First-principles data

Q: What does PBE+D3 give for a neutral Sn monovacancy in Sn<sub>2</sub>SiGeO<sub>8</sub> (Immm, no. 71) (simulation box of 24 atoms) (remark: doubtful)?
A: The total spin magnetic moment of the cell is 3.994 μB and the highest spin magnetic moment among all atomic sites is 0.412 μB.

Task: estimate the PBE result for the (010) surface of TiNbSi4 (Amm2) (7.0 Å film).
Answer: DOS within ~0.2 eV of E<sub>F</sub> 0.484 states/eV per atom

Task: estimate the r2SCAN result for the (100) facet of Z phase (NbCrN) (7.5-Å-thick slab) (remark: doubtful: the cells may be in different spin or electronic states, so their differences needn't come from the stated change).
Answer: E<sub>vac</sub> − E<sub>F</sub> 3.97 eV

Q: What does PBE give for W2MoS3Se3 (Cm)?
A: The directionally averaged hole effective mass (harmonic mean) is 0.767 m₀.

Task: estimate the HSE06@PBE result for a two-dimensional crystal of Pt<sub>2</sub>TeS<sub>3</sub>.
Answer: ionization energy 6.02 eV

Q: What does PBE+D3(BJ) give for a two-dimensional crystal of 2H-tantalum disulfide (2 monolayers)?
A: The ⟨d<sub>NN</sub>⟩ is 2.470 Å, the vertical height h between the lowest and highest atoms is 9.033 Å and the mean layer spacing is 5.888 Å.

Q: What does r2SCAN give for Ge2SiC (Pmn21)?
A: The length of lattice vector a is 3.105 Å, the cell parameter along the b axis is 8.010 Å, the lattice parameter c is 4.862 Å, the mass per unit volume is 5.090 g/cm^3, the ⟨d<sub>NN</sub>⟩ is 2.069 Å and the nearest-neighbor distance averaged over Ge atoms is 2.270 Å.

Q: What does PBEsol give for FePdNi (010) (Imm2, no. 44) (7.0-Å-thick slab)?
A: The net spin moment is 1.34 μ_B/atom.

Task: estimate the r2SCAN result for wurtzite aluminum arsenide (11-20) (P6<sub>3</sub>mc, no. 186) (6.0-Å-thick slab).
Answer: ionization energy 5.69 eV
Measurements on AlAs (F-43m) find an ionisation energy of 6 eV.

Q: What does PBE give for Si<sub>3</sub>C<sub>2</sub>Ge (100) (C2, no. 5) (14.9-Å-thick slab)?
A: The ionization energy is 5.12 eV.

Task: estimate the LDA result for 2H-silicon carbide (10-10) (film thickness: 13.3 Å, termination: H).
Answer: computed VBM–CBM gap 2.50 eV
In the lab, bulk SiC (2H, P63mc) shows a band gap of 3.2 eV.

Task: estimate the WC result for beta-silicon nitride (0001) (P6<sub>3</sub>/m, no. 176) (7.3-Å-thick slab) (remark: doubtful: it includes the strain energy of another functional's geometry).
Answer: γ<sub>surf</sub> 2.86 J/m²
As measured, Si3N4 (phase not stated) has a mean surface energy of 1.8 J/m² (clean powder surface).